Ni4CuSi [C2/m, #12] by r2SCAN meta-GGA → ρλ along the worst axis 10.1 ×10⁻¹⁶ Ω m²